An O atom (neighbours Ga at 1.81 Å (which has 4 O), Ga at 1.83 Å (4 O), Zn at 2.04 Å (4 O); 2.28 Å from the defect) at an O vacancy (charge +2; the missing O was bonded to 1 Ga and 3 Zn; nearest metals Zn at 2.0 Å, Zn at 2.3 Å, Zn at 2.5 Å, Ga at 3.2 Å and Ga at 3.2 Å) in a-Ga-Zn-O (cation ratio Ga:Zn = 1:1) was studied in HSE06 ΔSCF on r2SCAN geometries (remark: not checked against measurements; a learned potential made the glass; includes a lasting rearrangement of the glass; without the cell's charged background, about 0.2 eV higher per unit of positive charge), where its ΔBE(O 1s) relative to the O mean in the defect-free film equals 0.77 eV. Within RPBE ΔSCF on r2SCAN+rVV10 geometries, a surface Ru atom (bonded to 9 Ru, and to Hf of the adsorbate; level with the adsorbate-free surface's top heavy atom) beside intact adsorbed HfCl4 on clean Ru(0001) surface (adsorbed at a surface density of 0.99 × 10¹⁴ per cm²) (remark: its lab check passed, but had no case like this) is found to have a Ru 3d5/2 binding energy (referenced to the Fermi level, calibrated to one measured line) of 279.53 eV and a ruthenium 3d5/2 core-electron binding energy shift (ΔCEBE) from the same level in the substrate of -0.46 eV. Within ωB97M-V/SMD//B3LYP-D4, aqueous Ge(OH)3-H (before any attack on the bond shown by the dash) is found to have a bond order (Wiberg) of the Ge–H linkage to the departing fragment of 0.88, an intrinsic atomic orbital (IAO) charge on the Ge center of 1.52 e, an IAO-derived partial atomic charge on the H being displaced of -0.11 e, a HOMO energy of -11.353 eV and a LUMO eigenvalue (state may have diffuse character) of 0.874 eV. Within DFT-r2SCAN, the Lomer edge dislocation in InP [F-43m] (Burgers vector 1/2⟨110⟩, line along ⟨110⟩, glide plane (001), core structure: 5/7 ring, dipole array with cores 21 Å apart) (remark: not checked against measurements; the crystal between the cell's cores is strongly sheared) is found to have a shortest In-P bond length at the In core of 2.47 Å, a maximum In–P bond length at the In core of 2.79 Å and a length of the In-In bond at the In dislocation core of 2.74 Å. Within HISS, the N_O defect in a-Ga-Zn-O (Ga/Zn = 5/1) (Ga–O bond distances of 1.83, 1.86 and 1.93 Å at this oxygen site before the defect is introduced) (remark: a learned potential made the glass; not checked against measurements, and a related check on crystals missed; one site in one model; includes a lasting rearrangement of the glass) is found to have an energy of the oxygen vacancy filling reaction with half a molecule of N2 (defect charge 0 unfilled and -1 filled, Fermi level at the conduction band minimum, negative if favoured) of -1.79 eV and an energy of the oxygen vacancy filling reaction with half a molecule of N2 (defect charge +2 unfilled and -1 filled, Fermi level at the conduction band minimum, negative if favoured) of -4.67 eV. Within transition-state theory with Eckart tunneling on r2SCAN-D4//ωB97X-D3(BJ), the ligand redistribution ReF6(g) + Si2H6(g) → ReHF5(g) + SiH3SiH2F(g) (remark: not checked against measurements; strong spin-orbit coupling is left out) is found to have a log10(k_∞/cm³ molecule⁻¹ s⁻¹) at 100 °C of -25.0, a log10(k_∞/cm³ molecule⁻¹ s⁻¹) at 200 °C of -22.8, a log10(k_∞/cm³ molecule⁻¹ s⁻¹) at 300 °C of -21.2 and a log10(k_∞/cm³ molecule⁻¹ s⁻¹) at 400 °C of -20.2. Within DFT-r2SCAN, C on O's site next to Ti on Hf's site in HfO2 [Pca21] (in its lowest form at each charge) (remark: its two charges lie on unlike sites or axes; not checked against measurements) is found to have a (+2/-2) level relative to the valence band maximum of 2.46 eV, a linear pressure coefficient of ε(+2/-2) − E_VBM of 7 meV/GPa and a pressure coefficient of E_C − ε(+2/-2) of 4 meV/GPa. Within optB88-vdW//rev-vdW-DF2, the reaction MoOCl4* → MoCl4* + O* on Mo(110) precovered with 8.0 Cl per nm² (1.12 nm² cell) (remark: the same calculation in rev-vdW-DF2 missed its lab check on clean surfaces' barriers; the layer rearranges into a higher form than its reference, and a lower one may exist; it binds differently on the clean surface) is found to have a ΔΔE_TS (covered − clean, each vs. gas phase) of 4.87 eV. CHNH2* decomposition to CHNH* + H* over Mo/N-terminated β-Mo2N(001) was studied in r2SCAN+rVV10//rev-vdW-DF2 (remark: the same calculation in rev-vdW-DF2 missed its lab check), where its activation barrier relative to the adsorbed reactant equals 0.81 eV. Within harmonic transition-state theory on rev-vdW-DF2, the surface reaction CH3N(CH)CH3_ads → CH3N(C)CH3_ads + H_ads on CoAl(110), Al/Co termination (remark: this method missed its lab check on barriers; the saddle is mainly another motion than the bond's breaking) is found to have a 200 °C forward rate constant, log10(k/s⁻¹) of 11.6, a 300 °C forward rate constant, log10(k/s⁻¹) of 11.9, a 400 °C forward rate constant, log10(k/s⁻¹) of 12.1 and a log10 k_b (s⁻¹ per site, unit coverages) at 300 °C of -0.7. the perovskite compound SrTiO3 (epitaxial (111) film, misfit strain +1%, P1 symmetry, a ≤ b ≤ c in pseudocubic notation) was studied in DFT-PBEsol (remark: the same calculation in PBEsol on the r2SCAN+rVV10 structure missed its lab check), where its aa component of the electronic dielectric tensor equals 6.00, its ε_∞ (E ∥ b) equals 6.07 and its high-frequency dielectric constant along c equals 6.11. Within r2SCAN+rVV10, Ta_3 on 2D hexagonal BN (monolayer) (energetically preferred flat adsorption geometry) is found to have a shortest Ta-Ta distance in the cluster of 2.43 Å, a distance to the nearest surface N atom of 2.23 Å, a cluster net charge from Bader analysis of 1.17 e, a Σm_Hirshfeld over the cluster atoms (spin only) of 0.9 μB and an E_adh (vs. isolated cluster at its as-adsorbed geometry, positive if bound) of 3.52 eV.